DFT results

formula  symmetry  functional  result  experiment
cubic ZnCuKF6  F-43m, #216  r²SCAN  ρ 3.94 g cm⁻³; cohesive energy Ec 3.59 eV atom⁻¹  -
trigonal Cr2NaO3  P-3m1, #164  r²SCAN  ρ 4.71 g cm⁻³; energy relative to the most stable decomposition products 171 meV per atom; cohesive energy Ec 4.79 eV atom⁻¹  -
orthorhombic Tb2Sr3Si3O12  Pnma, #62  r²SCAN  ρ 5.21 g cm⁻³; energy relative to the most stable decomposition products -19 meV per atom  -
orthorhombic CrBr2F2  Cmmm, #65  r2SCAN+rVV10  ρ 4.25 g cm⁻³; energy relative to the most stable decomposition products 116 meV per atom; cohesive energy Ec 3.54 eV atom⁻¹  -
orthorhombic Pd4Yb3Ge4  Immm, #71  GGA-PBE  ρ 9.82 g cm⁻³; energy relative to the most stable decomposition products 6 meV per atom; cohesive energy Ec 3.95 eV atom⁻¹; N(EF) 0.81 per eV per atom  -
tetragonal Ba2SbO4  I4/mmm, #139  r2SCAN+rVV10  ρ 6.41 g cm⁻³; cohesive energy Ec 5.10 eV atom⁻¹; N(EF) 0.09 per eV per atom  -
orthorhombic Ag2Gd  Imma, #74  r2SCAN+rVV10  ρ 9.48 g cm⁻³; energy relative to the most stable decomposition products 10 meV per atom; cohesive energy Ec 3.78 eV atom⁻¹; N(EF) 0.57 per eV per atom  -
monoclinic Cr2Gd  C2, #5  r2SCAN+rVV10  ρ 6.97 g cm⁻³; energy relative to the most stable decomposition products 253 meV per atom; cohesive energy Ec 3.68 eV atom⁻¹; N(EF) 0.91 per eV per atom  -
tetragonal CaB2O4 (calcium metaborate)  I-4, #82  r²SCAN  ρ 3.16 g cm⁻³; energy relative to the most stable decomposition products 99 meV per atom; cohesive energy Ec 6.49 eV atom⁻¹  CaB2O4 (calciborite, Pccn): density = 2.885 g/cm³ (X-ray density)
cubic Tl3Ce  Pm-3m, #221  r²SCAN  ρ 11.12 g cm⁻³; energy relative to the most stable decomposition products -60 meV per atom; cohesive energy Ec 2.91 eV atom⁻¹; N(EF) 0.53 per eV per atom  -
SrSiN2  Pna21  r²SCAN  ρ 4.40 g cm⁻³; cohesive energy Ec 5.33 eV atom⁻¹  -
orthorhombic bismuth nickelate  -  r²SCAN  ρ 9.37 g cm⁻³; energy relative to the most stable decomposition products 39 meV per atom; cohesive energy Ec 4.23 eV atom⁻¹; N(EF) 0.20 per eV per atom  -
KMnO2  C2/m  r2SCAN+U+rVV10  ρ 4.09 g cm⁻³; energy relative to the most stable decomposition products 10 meV per atom  -
hexagonal Al5Ba4Si3  P-6m2, #187  r²SCAN  ρ 3.69 g cm⁻³; energy relative to the most stable decomposition products 7 meV per atom; cohesive energy Ec 3.76 eV atom⁻¹; N(EF) 0.51 per eV per atom  -
orthorhombic Al6Tc  Cmcm, #63  r²SCAN  ρ 3.88 g cm⁻³; energy relative to the most stable decomposition products 14 meV per atom; cohesive energy Ec 4.25 eV atom⁻¹; N(EF) 0.22 per eV per atom  density = 3.83 g/cm³ (X-ray)
GdBrCl  P3m1  r2SCAN+rVV10  ρ 5.42 g cm⁻³; energy relative to the most stable decomposition products -4 meV per atom; cohesive energy Ec 4.56 eV atom⁻¹  -
orthorhombic AlVTa  Cmcm, #63  r²SCAN  ρ 9.33 g cm⁻³; cohesive energy Ec 5.66 eV atom⁻¹; N(EF) 0.84 per eV per atom  -
Ca2PbCl6  R-3m  r2SCAN+rVV10  ρ 3.23 g cm⁻³; energy relative to the most stable decomposition products 59 meV per atom; cohesive energy Ec 4.01 eV atom⁻¹  -
hexagonal Sn5GaMn6Tm  P-6m2, #187  r²SCAN  ρ 7.99 g cm⁻³; energy relative to the most stable decomposition products 5 meV per atom; N(EF) 0.61 per eV per atom  -
orthorhombic MnLi2GeO4  Pmn21, #31  r²SCAN  ρ 3.85 g cm⁻³; energy relative to the most stable decomposition products -12 meV per atom; cohesive energy Ec 4.80 eV atom⁻¹  -
hexagonal WTaB8  P-6m2, #187  r²SCAN  ρ 8.83 g cm⁻³; cohesive energy Ec 6.79 eV atom⁻¹; N(EF) 0.25 per eV per atom  -
monoclinic PdBF5  P21, #4  r²SCAN  ρ 3.35 g cm⁻³; energy relative to the most stable decomposition products 22 meV per atom; cohesive energy Ec 4.40 eV atom⁻¹  -
triclinic ClF2 (chlorine difluoride)  P-1, #2  r2SCAN+rVV10  ρ 2.48 g cm⁻³; cohesive energy Ec 1.64 eV atom⁻¹  -
rhombohedral Al8Fe9Y2  R-3m, #166  r²SCAN  ρ 5.31 g cm⁻³; energy relative to the most stable decomposition products 42 meV per atom; cohesive energy Ec 4.44 eV atom⁻¹; N(EF) 0.49 per eV per atom  -